Computed values

Ba6CaMg [I4/mmm], (100) surface, 6.4 Å film
functional: DFT-PBEsol
work function: 2.44 eV

rhombohedral CaCu2Al (11-20) surface [#166], 12.6 Å film
functional: DFT-HSE06
work function: 4.00 eV